Crystal; Space group; Method; Result
K2I3Cl; P-1, no. 2; r2SCAN meta-GGA; "VRH shear modulus G 4.13 GPa; E_Hill 10.77 GPa; maximum zone-centre phonon frequency ω_max of the modelled cell 234.9 cm^-1; Poisson's ratio νH in the Hill approximation 0.303; longitudinal acoustic velocity (polycrystalline average) 2.205 km s⁻¹; polycrystalline shear wave velocity 1.171 km s⁻¹"
Ba2Ca2BiTe2Br; I4/mmm; PET-OMat-S (machine-learned potential); "VRH shear modulus G 15.67 GPa; E_Hill 39.19 GPa; C11 67.22 GPa; C12 10.80 GPa; C13 8.28 GPa; C33 49.29 GPa"
InGaAlN3; Pmm2; PET-OMat-S (machine-learned potential); "VRH shear modulus G 88.48 GPa; E_Hill 222.9 GPa; Poisson's ratio νH in the Hill approximation 0.260; hardness (Vickers, empirical estimate) 13.36 GPa; longitudinal acoustic velocity (polycrystalline average) 7.012 km s⁻¹; polycrystalline shear wave velocity 3.995 km s⁻¹"
Bi2BaS3O3; Cm, no. 8; SevenNet-0 (machine-learned potential); "VRH shear modulus G 15.14 GPa; E_Hill 40.95 GPa; maximum zone-centre phonon frequency ω_max of the modelled cell 467.3 cm^-1; Poisson's ratio νH in the Hill approximation 0.352; longitudinal acoustic velocity (polycrystalline average) 3.462 km s⁻¹; polycrystalline shear wave velocity 1.653 km s⁻¹"
Al3GaIn2Se3S3; P31m, no. 157; rVV10; "VRH shear modulus G 15.96 GPa; E_Hill 40.91 GPa; maximum zone-centre phonon frequency ω_max of the modelled cell 379.1 cm^-1; GaAlSeS–InAlSeS mixing energy (P3m1 endmembers as reference) 2.696 meV per atom; Poisson's ratio νH in the Hill approximation 0.281"
MgCd2S3; P-3m1; r2SCAN meta-GGA; "VRH shear modulus G 42.50 GPa; E_Hill 108.7 GPa; C11 139.2 GPa; C12 52.03 GPa; C13 53.35 GPa"
TiZr3N4O2; Cm, no. 8; DFT (PBEsol); "VRH shear modulus G 82.09 GPa; E_Hill 212.9 GPa; maximum zone-centre phonon frequency ω_max of the modelled cell 681.4 cm^-1; Poisson's ratio νH in the Hill approximation 0.297; longitudinal acoustic velocity (polycrystalline average) 7.334 km s⁻¹; polycrystalline shear wave velocity 3.943 km s⁻¹"
GaAu2Sb; R3m, no. 160; MACE-MPA-0 (machine-learned potential); "VRH shear modulus G 7.55 GPa; E_Hill 21.87 GPa; C11 69.79 GPa; C12 64.79 GPa; C13 68.51 GPa; C33 105.5 GPa"